crystal  symmetry  system  functional  result
Mg2TiGa  P4/mmm  neutral Xe interstitial, 32-atom cell  PBEsol+DMFT  maximum long-time d-shell magnetic moment in the paramagnetic phase 0.598 μ_B; largest instantaneous d-shell magnetic moment 1.879 μ_B
ScMnFe2C  P4/mmm  neutral antisite Sc on the Mn sublattice, 40-atom supercell  PBEsol+DMFT  maximum long-time d-shell magnetic moment in the paramagnetic phase 1.425 μ_B; largest instantaneous d-shell magnetic moment 2.273 μ_B
Ta2Mo  C2/m  -  PBEsol+DMFT  maximum long-time d-shell magnetic moment in the paramagnetic phase 0.056 μ_B; largest instantaneous d-shell magnetic moment 1.715 μ_B; quasiparticle mass enhancement factor m*/mb 1.023
FePd5Sb  P4/mmm  Fe-site Co, 1 in every 4 substituted  PBEsol+DMFT  maximum long-time d-shell magnetic moment in the paramagnetic phase 3.005 μ_B; largest instantaneous d-shell magnetic moment 3.100 μ_B
CrIr3  Pm-3m  (111)-oriented surface, thickness t = 8.7 Å  PBEsol+DMFT  maximum long-time d-shell magnetic moment in the paramagnetic phase 1.752 μ_B; largest instantaneous d-shell magnetic moment 2.689 μ_B; quasiparticle mass enhancement factor m*/mb 1.770
HfNi2Si2  I4/mmm  Si-site Li, 25% Li doping  PBEsol+DMFT  maximum long-time d-shell magnetic moment in the paramagnetic phase 0.088 μ_B; largest instantaneous d-shell magnetic moment 0.978 μ_B
Hf2IrRhCo2Ga2  P-4m2  -  PBEsol+DMFT  maximum long-time d-shell magnetic moment in the paramagnetic phase 0.654 μ_B; largest instantaneous d-shell magnetic moment 1.501 μ_B; quasiparticle mass enhancement factor m*/mb 1.965
TiPdSi  Pnma  (010)-oriented surface, thickness t = 7.5 Å  PBEsol+DMFT  maximum long-time d-shell magnetic moment in the paramagnetic phase 0.231 μ_B; largest instantaneous d-shell magnetic moment 1.659 μ_B; quasiparticle mass enhancement factor m*/mb 1.179